compound & space group & theory & remark & energy of mixing ΔE$_{mix}$ (reference states: CsRbAg$_2$SSe and CsRbAu$_2$SSe, both in space group Amm2) [meV atom⁻¹] \\
\hline
Cs2Rb2Ag3AuS2Se2 & P1 & hybrid DFT (HSE06) & doubtful: the cells may differ in a second way, such as a distortion that only some of them made, so their differences needn't come from the stated change & -6.481 \\